DFT (LDA) gives LaPd2As2 in Fmmm a density of states within about 0.4 eV of the Fermi energy of 0.343 states/eV per atom.
HSE06@PBE predicts that the (001) surface plane of gamma-stannous fluoride (10.3 Å film) has a calculated bandgap of 3.89 eV.
DFT (LDA) predicts that the (010) surface plane of Zn4S3Se in Cm (3.9 Å film) has an IP of 6.38 eV.
r2SCAN+D3(BJ) predicts that In3Ga3Se5Te in Cm has a directionally averaged hole effective mass (harmonic mean) of 0.260 m0.